{"compound": "tBuCOOH adsorbed on hydroxylated anatase TiO2(001), with 4.7 terminal OH per nm²", "system": "adsorbed without dissociation, 0.78/nm²", "method": "r²SCAN+rVV10", "remark": "the real surface's reconstruction is left out", "r_min(H···O), hydrogen bond O–H···O with adsorbate as H donor [Å]": 1.63, "largest change in C-O bond length on adsorption [Å]": -0.050, "largest change in O-H bond length on adsorption [Å]": 0.035}